Calculated properties

Ti4V2C3N3 (P3m1, #156), point defect C_{N}^0 (site 2 of 3), 48-atom simulation cell | PBEsol+DMFT (remark: doubtful: the cells may differ in a second way, such as a distortion that only some of them made, so their differences needn't come from the stated change) | largest local d moment surviving at long times in the paramagnet 0.236 Bohr magnetons
RuMn3S6 (R-3, #148), point defect Ni_{Mn} (site 1 of 2), 1/9 substitution | PBEsol+DMFT (remark: not the ground state) | largest local d moment surviving at long times in the paramagnet 3.726 Bohr magnetons | maximum instantaneous local moment of a d shell 3.888 Bohr magnetons